Calculated properties

[Co(C7H3NO4)(H2O)3] in water (octahedral, quartet, ligand bound by 2 carboxyl O and 1 ring N; ligand, in any protonation state: dipicolinate) was studied in B3LYP-D4/C-PCM with 12 explicit outer waters, where its mean bond length from Co to the ligand's ring N equals 2.045 Å, its mean bond length from Co to the ligand's carboxyl O equals 2.152 Å, its mean bond length from Co to water equals 2.148 Å, its number of hydrogen bonds donated to the outer waters equals 6 and its number of hydrogen bonds accepted from the outer waters equals 7.
aqueous [Co(C3H4N2)2(H2O)4]³⁺ (octahedral, singlet, ligand bound by 2 ring N, protonated at ring N ×2; ligand, in any protonation state: pyrazole) was studied in B3LYP-D4/C-PCM with 12 explicit outer waters, where its mean bond length from Co to the ligand's ring N equals 1.921 Å, its mean bond length from Co to water equals 1.921 Å, its number of hydrogen bonds donated to the outer waters equals 9 and its number of hydrogen bonds accepted from the outer waters equals 0.00.